| Formula | Symmetry | Method | Unscreened plasma energy of free electrons [eV] | Least unscreened plasma energy over polarisations [eV] | Lowest plasmon [eV] | Plasmonic quality −ε1/ε2 at 633 nm | Sunlight absorbed by an opaque piece [%] | Daylight through a 10 nm film [%] |
|---|---|---|---|---|---|---|---|---|
| NiGa | P6/mmm | r2SCAN | 5.60 | 3.08 | 14.75 | 0.42 | 36 | 29 |